[r2SCAN+rVV10 with HSE06 band edges] P-3m1 calcium iodide (0001) on top of P-31m lead metaantimonate (11-20): valence offset (film less substrate) = 0.859 eV, conduction offset (film less substrate) = 1.92 eV